Formula & Space group & Theory & Result \\
\hline
trigonal KCdSbBr$_6$ & P312, no. 149 & PET-OMAD-S (machine-learned potential) & shear modulus (VRH average) 4.35 GPa; modulus of elasticity (Hill average) 11.71 GPa; C$_{11}$ 26.70 GPa; C$_{12}$ 15.60 GPa; C$_{13}$ 9.14 GPa; C$_{33}$ 10.70 GPa \\
trigonal Be$_4$CdZn$_3$Se$_8$ & P3m1, no. 156 & PET-MAD-S 1.6 (machine-learned potential) & shear modulus (VRH average) 34.25 GPa; modulus of elasticity (Hill average) 87.18 GPa; C$_{11}$ 107.0 GPa; C$_{12}$ 42.17 GPa; C$_{13}$ 32.59 GPa; C$_{33}$ 149.7 GPa \\
tetragonal NbRuPt$_2$ & P4/mmm, no. 123 & PET-MAD-S 1.6 (machine-learned potential) & shear modulus (VRH average) 149.2 GPa; modulus of elasticity (Hill average) 369.4 GPa; C$_{11}$ 386.0 GPa; C$_{12}$ 175.7 GPa; C$_{13}$ 144.8 GPa; C$_{33}$ 411.9 GPa \\
monoclinic NbMoSi$_4$ & C2/m, no. 12 & PET-OMAD-S (machine-learned potential) & shear modulus (VRH average) 131.7 GPa; modulus of elasticity (Hill average) 317.0 GPa; Poisson's ratio ν$_H$ in the Hill approximation 0.203; v$_L$ (polycrystal) 7.664 km/s; transverse wave speed c$_T$ in a polycrystalline solid 4.677 km/s; Debye temperature from elastic constants 640.4 K \\
trigonal LiLuAg$_2$P$_2$ & P-3m1, no. 164 & PBEsol & shear modulus (VRH average) 37.80 GPa; modulus of elasticity (Hill average) 99.70 GPa; C$_{11}$ 184.1 GPa; C$_{12}$ 75.37 GPa; C$_{13}$ 47.93 GPa; C$_{33}$ 133.0 GPa \\
tetragonal RbCl$_2$F & P4/mmm, no. 123 & BEEF-vdW & shear modulus (VRH average) 4.42 GPa; modulus of elasticity (Hill average) 12.20 GPa; C$_{11}$ 28.46 GPa; C$_{12}$ 9.92 GPa; C$_{13}$ 5.93 GPa \\
trigonal PbSn$_2$Te$_3$ & P-3m1, no. 164 & PBEsol & shear modulus (VRH average) 30.13 GPa; modulus of elasticity (Hill average) 74.31 GPa; C$_{11}$ 84.94 GPa; C$_{12}$ 18.64 GPa; C$_{13}$ 35.36 GPa; C$_{33}$ 69.23 GPa \\
monoclinic SnSi$_2$Ge$_3$N$_8$ & Pm, no. 6 & PBEsol & shear modulus (VRH average) 70.33 GPa; modulus of elasticity (Hill average) 187.0 GPa; highest zone-center phonon frequency of the computed cell 982.7 1/cm; formation energy referenced to the Pm phases of SnSi$_5$N$_8$ and SnGe$_5$N$_8$ -2.508 meV/atom; Poisson's ratio ν$_H$ in the Hill approximation 0.330; hardness (Vickers, empirical estimate) 10.62 GPa \\
monoclinic AlIn$_2$BNP$_3$ & Cm, no. 8 & MACE-MPA-0 (machine-learned potential) & shear modulus (VRH average) 24.87 GPa; modulus of elasticity (Hill average) 66.26 GPa; highest zone-center phonon frequency of the computed cell 705.1 1/cm; formation energy referenced to the Cm phases of Al$_3$BNP$_3$ and In$_3$BNP$_3$ -24.35 meV/atom; Poisson's ratio ν$_H$ in the Hill approximation 0.332; v$_L$ (polycrystal) 4.849 km/s \\
trigonal Zr$_3$V$_2$NbN$_6$ & P3m1, no. 156 & MACE-MPA-0 (machine-learned potential) & shear modulus (VRH average) 102.5 GPa; modulus of elasticity (Hill average) 269.2 GPa; C$_{11}$ 372.9 GPa; C$_{12}$ 167.9 GPa; C$_{13}$ 185.2 GPa; C$_{33}$ 346.4 GPa \\
Cd1 O2 Sr1 & R$\bar{3}$m, No. 166 & PBEsol & shear modulus (VRH average) 41.34 GPa; modulus of elasticity (Hill average) 110.7 GPa; C$_{11}$ 180.6 GPa; C$_{12}$ 96.18 GPa; C$_{13}$ 77.73 GPa \\
tetragonal Ti$_2$Ru$_3$ & I4/mmm, no. 139 & PET-OMat-S (machine-learned potential) & shear modulus (VRH average) 92.89 GPa; modulus of elasticity (Hill average) 243.3 GPa; C$_{11}$ 359.4 GPa; C$_{12}$ 138.9 GPa; C$_{13}$ 141.9 GPa; C$_{33}$ 350.7 GPa \\
CsLiS & P-6m2 & PET-OMAD-S (machine-learned potential) & shear modulus (VRH average) 11.33 GPa; modulus of elasticity (Hill average) 29.49 GPa; C$_{11}$ 39.15 GPa; C$_{12}$ 21.31 GPa; C$_{13}$ 13.97 GPa; C$_{33}$ 46.30 GPa \\
cubic CaAgSb & F-43m, no. 216 & PBEsol & shear modulus (VRH average) 28.52 GPa; modulus of elasticity (Hill average) 73.33 GPa; C$_{11}$ 87.99 GPa; C$_{12}$ 41.58 GPa; C$_{44}$ 32.73 GPa; Poisson's ratio ν$_H$ in the Hill approximation 0.286 \\
tetragonal CsSrP & P4/nmm, no. 129 & PET-OMat-S+D3(BJ) (machine-learned potential) & shear modulus (VRH average) 8.41 GPa; modulus of elasticity (Hill average) 22.15 GPa; C$_{11}$ 36.15 GPa; C$_{12}$ 8.96 GPa; C$_{13}$ 13.51 GPa; C$_{33}$ 37.37 GPa \\
orthorhombic LuTaO$_4$ & Cmc2$_1$, no. 36 & MACE-MPA-0+D3(BJ) (machine-learned potential) & shear modulus (VRH average) 68.62 GPa; modulus of elasticity (Hill average) 175.6 GPa; Poisson's ratio ν$_H$ in the Hill approximation 0.280; v$_L$ (polycrystal) 5.031 km/s; transverse wave speed c$_T$ in a polycrystalline solid 2.782 km/s; Debye temperature from elastic constants 391.4 K \\
rhombohedral Hf$_2$GaC & R-3m, no. 166 & PET-MAD-S 1.6 (machine-learned potential) & shear modulus (VRH average) 95.16 GPa; modulus of elasticity (Hill average) 231.7 GPa; C$_{11}$ 297.2 GPa; C$_{12}$ 65.46 GPa; C$_{13}$ 48.42 GPa; C$_{33}$ 311.9 GPa \\
Al1 As1 Ga2 In1 Sb3 & Cm, No. 8 & MACE-MPA-0 (machine-learned potential) & shear modulus (VRH average) 23.75 GPa; modulus of elasticity (Hill average) 61.18 GPa; Poisson's ratio ν$_H$ in the Hill approximation 0.288; hardness (Vickers, empirical estimate) 3.587 GPa; v$_L$ (polycrystal) 3.972 km/s; transverse wave speed c$_T$ in a polycrystalline solid 2.168 km/s \\
InGa5BSb7 & R3m & PBEsol & shear modulus (VRH average) 29.29 GPa; modulus of elasticity (Hill average) 74.21 GPa; C$_{11}$ 92.15 GPa; C$_{12}$ 34.50 GPa; C$_{13}$ 28.37 GPa; C$_{33}$ 111.6 GPa \\
tetragonal Rh$_6$ZnAgGa$_4$ & I4/mmm, no. 139 & PET-OMat-S (machine-learned potential) & shear modulus (VRH average) 72.60 GPa; modulus of elasticity (Hill average) 190.7 GPa; highest zone-center phonon frequency of the computed cell 237.3 1/cm; formation energy referenced to the P4/mmm phases of Rh$_3$ZnGa$_2$ and Rh$_3$AgGa$_2$ 10.80 meV/atom; Poisson's ratio ν$_H$ in the Hill approximation 0.313; v$_L$ (polycrystal) 5.078 km/s \\
tetragonal Pt$_2$Cu$_2$InSn & I4mm, no. 107 & MACE-MPA-0 (machine-learned potential) & shear modulus (VRH average) 38.85 GPa; modulus of elasticity (Hill average) 105.1 GPa; C$_{11}$ 149.1 GPa; C$_{12}$ 98.37 GPa; C$_{13}$ 100.7 GPa; C$_{33}$ 175.8 GPa \\
BaCa2LaNi & P4/mmm & MACE-MPA-0 (machine-learned potential) & shear modulus (VRH average) 11.19 GPa; modulus of elasticity (Hill average) 28.79 GPa; C$_{11}$ 32.91 GPa; C$_{12}$ 11.72 GPa; C$_{13}$ 18.28 GPa; C$_{33}$ 46.99 GPa \\
WMoNi2 & Pm & MACE-MPA-0 (machine-learned potential) & shear modulus (VRH average) 67.85 GPa; modulus of elasticity (Hill average) 186.2 GPa; Poisson's ratio ν$_H$ in the Hill approximation 0.372; v$_L$ (polycrystal) 5.162 km/s; transverse wave speed c$_T$ in a polycrystalline solid 2.328 km/s; Debye temperature from elastic constants 331.0 K \\
tetragonal AuCuAl$_2$Se$_4$ & I-4, no. 82 & SevenNet-l3i5 (machine-learned potential) & shear modulus (VRH average) 17.84 GPa; modulus of elasticity (Hill average) 48.80 GPa; C$_{11}$ 77.38 GPa; C$_{12}$ 52.48 GPa; C$_{13}$ 54.04 GPa; C$_{33}$ 79.57 GPa \\